DFT results

Task: estimate the r2SCAN result for the neodymium cobalt osmium silicide NdCoOsSi2 [I-4m2].
Answer: heat of formation -0.73 eV per atom

Task: estimate the r2SCAN result for BiAlTeO6 [Pna21].
Answer: heat of formation -1.79 eV per atom

Task: estimate the r2SCAN result for the scandium nickel germanide Sc2NiGe6 [C2/m].
Answer: heat of formation -0.48 eV per atom

Q: What does r2SCAN give for the nickel oxide Ni15O14 [C2/m]?
A: The heat of formation is -1.09 eV per atom.

Task: estimate the HSE06 result for the cesium indium aluminum fluoride Cs2InAlF6 [Fm-3m].
Answer: heat of formation -3.01 eV per atom

Q: What does r2SCAN give for Ca2NiAu intermetallic [Amm2]?
A: The heat of formation is -0.44 eV per atom.

Task: estimate the r2SCAN result for the zirconium ruthenium nitride Zr8Ru2N5 [P4/nmm].
Answer: heat of formation -1.49 eV per atom

Q: What does r2SCAN give for Lu3Ba4LiH6O6 [Im-3m]?
A: The heat of formation is -2.13 eV per atom.

Task: estimate the r2SCAN result for the holmium rhodium arsenide Ho2Rh12As7 [P-3].
Answer: heat of formation -0.76 eV per atom

Q: What does r2SCAN+rVV10 give for 1T-rhodium ditelluride?
A: The heat of formation is -0.44 eV per atom.

Q: What does r2SCAN give for the sodium gadolinium oxide NaGdO2 [R-3m]?
A: The heat of formation is -2.93 eV per atom.

Task: estimate the r2SCAN+rVV10 result for the barium lead sulfide BaPb2S3 [Immm].
Answer: heat of formation -1.25 eV per atom

Task: estimate the r2SCAN result for La3SbN [P63/mmc].
Answer: heat of formation -1.24 eV per atom

Task: estimate the r2SCAN result for BaSiP2 [C2/c].
Answer: heat of formation -0.88 eV per atom

Task: estimate the r2SCAN+D4 result for the vanadium tungsten oxide V2W2O11 [P-1].
Answer: heat of formation -2.40 eV per atom

Q: What does LDA give for the lanthanum platinum boride La2Pt5B2 [P4/mmm]?
A: The heat of formation is -0.72 eV per atom.

Task: estimate the r2SCAN result for LuBaHO2 [P3_1].
Answer: heat of formation -2.67 eV per atom

Q: What does r2SCAN give for the lanthanum nickel germanide LaNi2Ge2 [I4/mmm]?
A: The heat of formation is -0.70 eV per atom.

Task: estimate the r2SCAN+rVV10 result for SrBaSi2N4 [Pbcm].
Answer: heat of formation -1.45 eV per atom

Q: What does r2SCAN+rVV10 give for the lithium holmium yttrium telluride Li2HoYTe4 [P2/m]?
A: The heat of formation is -1.49 eV per atom.

Q: What does r2SCAN give for ThMgCu intermetallic [P-62m]?
A: The heat of formation is -0.10 eV per atom.

Task: estimate the r2SCAN+rVV10 result for the magnesium cadmium telluride Mg4CdTe5 [P2_1].
Answer: heat of formation -0.93 eV per atom

Q: What does r2SCAN give for the barium aluminum germanide BaAlGe [P-6m2]?
A: The heat of formation is -0.57 eV per atom.

Q: What does r2SCAN give for Nd2ThPt2 intermetallic [R-3]?
A: The heat of formation is -1.02 eV per atom.

Task: estimate the r2SCAN result for Be24C9N4 [I4/mmm].
Answer: heat of formation -0.49 eV per atom

Q: What does r2SCAN give for V4CdC2 [P-3m1]?
A: The heat of formation is -0.45 eV per atom.

Q: What does r2SCAN+rVV10 give for the yttrium thorium tin selenide Y2Th4SnSe12 [Pm]?
A: The heat of formation is -1.85 eV per atom.

Q: What does r2SCAN give for the calcium gallium silicide Ca5Ga19Si [I4]?
A: The heat of formation is -0.40 eV per atom.

Task: estimate the r2SCAN+rVV10 result for potassium fluoride [P6_3/mmc].
Answer: heat of formation -2.95 eV per atom
Experiment gives KF (Fm-3m) a formation enthalpy of -563 kJ/mol (standard enthalpy).

Q: What does r2SCAN give for MgVOsIr intermetallic [F-43m]?
A: The heat of formation is -0.36 eV per atom.

Task: estimate the r2SCAN+U result for lithium bismuthate [Pnna].
Answer: heat of formation -1.42 eV per atom

Q: What does r2SCAN give for V8Ge5C4 [P-6m2]?
A: The heat of formation is -0.49 eV per atom.